Simulation summary

The (1 0 0) face of tetragonal IrCs2Cl4Br2 [I4/mmm] (3.7 Å film) was studied in N12 (remark: doubtful: it includes the strain energy of another functional's geometry), where its surface energy equals 0.1 J/m2.
CaPdPtGe$_{2}$ [P4/nmm] was studied in DFT-HSE06 (remark: doubtful: it includes the strain energy of another functional's geometry), where its energy of formation equals -0.8 eV/atom.
Within BEEF-vdW, NiPdIr4Si4 [C2/m] is found to have an energy of formation of -0.5 eV/atom.
Within DFT-HSE06, the point defect Pd$_{\mathrm{Y}}$ (8-fold site) in Y$_{5}$Si$_{3}$ [P6$_{3}$/mcm] (5% Pd) is found to have a density of states within about 0.4 eV of the Fermi level of 0.382 states/eV per atom.
Within DFT-r2SCAN, W$_{2}$CoRh [P1] is found to have a mean distance from Rh to its 12 nearest neighbours of 2.702 Å.
the Hf$_{2}$Ni$_{2}$Zn$_{3}$(100) surface [C2/m] (12.3 Å film) was studied in DFT-r2SCAN, where its mean distance to the nearest neighbour equals 2.453 Å, its distance between the film's outermost nuclei equals 10.39 Å and its shortest distance between two atoms equals 2.408 Å.
Within DFT-PBEsol, the MgAu$_{7}$Al$_{2}$(110) surface [I4/mmm] (4.3 Å film) (remark: doubtful) is found to have a density of states within about 0.2 eV of the Fermi level of 0.446 states/eV per atom.
Within AM05, the (101) surface of Co2Pt3Cu [P4/mmm] (10.4 Å film) is found to have a work function of 4.6 eV.
The (001) surface of AgInBi [Immm] (5.9 Å film) was studied in HISS, where its calculated band gap equals 0.0 eV.
Fe2CoNi2 [R-3m] was studied in PET-OMat-S (machine-learned potential), where its bulk modulus equals 170 GPa.
Ti$_{4}$Fe$_{4}$CoIr$_{3}$In$_{4}$ [P$\bar{4}$3m] was studied in DFT-r2SCAN (remark: doubtful), where its density equals 10.30 g/cm³, its mean distance to the nearest neighbour equals 2.674 Å, its lattice constant a equals 6.243 Å, its mean distance from Ir to its 8 nearest neighbours equals 2.717 Å and its mean distance from Co to its 8 nearest neighbours equals 2.663 Å.
Within DFT-PBEsol, Hf substituting for Ta in TaCuGa2 [P4/mmm] (1 in 8) is found to have a density of states within about 0.4 eV of the Fermi level of 0.237 states/eV per atom.